Simulation summary

amorphous multicomponent oxide with In, Ga and Zn cations in a mole ratio of 5:1:6, O atom (of a hydroxyl; neighbours Zn at 2.01 Å (which has 4 O), Zn at 2.08 Å (4 O), Zn at 2.14 Å (5 O); H at 0.974 Å; 0.97 Å from the defect) at interstitial H (charge +1; as a hydroxyl; nearest metals Zn at 2.5 Å, Zn at 2.5 Å, Zn at 2.5 Å, Zn at 2.6 Å and Zn at 2.8 Å), convolved with a 1 eV broadening function, energies calibrated on the observed peak of ZnO
functional: LAK with a full core hole on r2SCAN geometries
remark: not checked against measurements; a learned potential made the glass; includes a lasting rearrangement of the glass
peak cross-section of the O K-edge absorption (the only peak): 1.66 Mb

single adatom of Fe at a step of type A (square microfacet) on Re(0001)
functional: transition-state theory on PBEsol with r2SCAN+rVV10's prefactor
remark: the same calculation in r2SCAN+rVV10 missed its lab check on barriers
rate per path of hopping on the terrace (25 °C): 6.1e+06 s⁻¹
rate per path of hopping on the terrace (100 °C): 8.4e+07 s⁻¹
rate per path of hopping on the terrace (250 °C): 1.7e+09 s⁻¹
rate per path of hopping on the terrace (400 °C): 8.7e+09 s⁻¹

Aurivillius-phase SrBi<sub>2</sub>Ta<sub>2</sub>O<sub>9</sub> (Cmc2<sub>1</sub>), Zn substituting for Bi (Zn<sub>Bi</sub>)
functional: r2SCAN with HSE06 band edges
remark: the carriers may be the host's own; a charge may not be stable; a further charge may be stable; this method missed its lab check
highest stable charge: 3 e

amorphous InGaZnO4, Ga atom (bonded to 5 O; to 4 O without the defect; 2.65 Å from the defect) at interstitial H (charge +1; as a hydroxyl; nearest metals Ga at 2.6 Å, In at 2.7 Å, In at 2.7 Å, Ga at 3.0 Å and Zn at 3.4 Å)
functional: HSE06 on r2SCAN geometries
remark: such values missed their lab check; a learned potential made the glass; includes a lasting rearrangement of the glass
quadrupole coupling C_Q of ⁷¹Ga: -25.5 MHz